At the HSE06+SOC level, mobile holes (h⁺) in beta-gold monoselenide (C2/m) shows a S (600 K, doping 1e+18 cm⁻³) of -63 μV K⁻¹, a S (600 K, doping 1e+19 cm⁻³) of 55 μV K⁻¹, a S (600 K, doping 1e+20 cm⁻³) of 189 μV K⁻¹ and a S (600 K, doping 1e+21 cm⁻³) of 67 μV K⁻¹.
According to r²SCAN, monoclinic AlRb3O3 (C2/m) has a calculated energy band gap of 3.42 eV.
At the HSE06+SOC level, free carriers (electrons) in zincblende cadmium(II) oxide shows a S (600 K, doping 1e+18 cm⁻³) of -350 μV K⁻¹, a S (600 K, doping 1e+19 cm⁻³) of -168 μV K⁻¹ and a S (600 K, doping 1e+20 cm⁻³) of -55 μV K⁻¹.
At the r²SCAN level, monoclinic Bi2Sr2O5 (P2_1/m) shows a distance between the nearest bismuth and oxygen atoms of 2.04 Å and a distance between the nearest strontium and oxygen atoms of 2.51 Å.
At the r2SCAN+SOC level, free carriers (electrons) in half-Heusler SnPdHf (remark: The undoped crystal's own electrons and holes change the coefficient by 10 μV/K or more up to 10¹⁹ per cm³ at 600 K and up to 10²⁰ at 900 K, and the second set's often at heavier doping and lower temperature too. Those values hang on the gap, and on giving electrons and holes the same relaxation time. HSE06 gives these bands a gap of 0.57 eV) shows a S (600 K, doping 1e+18 cm⁻³) of -186 μV K⁻¹, a S (600 K, doping 1e+19 cm⁻³) of -404 μV K⁻¹, a S (600 K, doping 1e+20 cm⁻³) of -239 μV K⁻¹ and a S (600 K, doping 1e+21 cm⁻³) of -85 μV K⁻¹.
According to r²SCAN, monoclinic GaCuRbF6 (C2) has a rubidium phonon band centre of 80 cm⁻¹, a copper phonon band centre of 207 cm⁻¹, a gallium phonon band centre of 250 cm⁻¹ and a fluorine phonon band centre of 297 cm⁻¹.
At the HSE06+SOC level, free carriers (electrons) in monoclinic C3H5LiO2 (lithium propionate) (P2_1/c) shows a S (600 K, doping 1e+18 cm⁻³) of -719 μV K⁻¹, a S (600 K, doping 1e+19 cm⁻³) of -521 μV K⁻¹, a S (600 K, doping 1e+20 cm⁻³) of -323 μV K⁻¹ and a S (600 K, doping 1e+21 cm⁻³) of -136 μV K⁻¹.
According to r²SCAN, triclinic LaBN2 (P-1) (300 K) has a third-order anharmonic force in classically sampled thermal configurations as a percent of the harmonic force of 12, a four-phonon share of heat-carrying phonon scattering in per cent of 5 and a Wigner coherence term as a percentage of total κL of 6.
At the r²SCAN level, hexagonal Pt3FeO8 (P6_3mc) (600 K) shows a median group speed of heat-carrying modes in the direction of poorest heat conduction of 1.6 km/s and a median lifetime of the phonons responsible for heat conduction along the hardest heat-flow direction of 27 ps.
According to r²SCAN, SrNi5P3 (Cmcm) has an E_form of -0.76 eV/atom.
At the r2SCAN+U level, orthorhombic Mn2GeO4 (manganese orthogermanate) (Pbam) (600 K) shows a cutoff frequency for 50% of the phonon heat transport in 100 nm grains of 114 cm⁻¹ and a cutoff frequency for 90% of the phonon heat transport in 100 nm grains of 331 cm⁻¹.
At the r2SCAN+rVV10 level, tetragonal Al2CaTe4 (P4/nbm) (300 K) shows a median group velocity of heat-carrying phonons along the direction of highest thermal conductivity of 1.6 km/s and a τ_median of heat carriers along the axis of largest κ of 7.5 ps.